Computed values

* D022 TaAl3 in I4/mmm: DFT-r2SCAN crystallographic density Dx 6.95 g/cm3, cohesive energy per atom 5.05 eV atom⁻¹, DOS(EF) 0.16 per eV per atom; vs expt.: density = 7.02 g/cm³ (given as specific gravity), cohesive energy = 4.79 eV per atom (DO22, derived from heat of formation)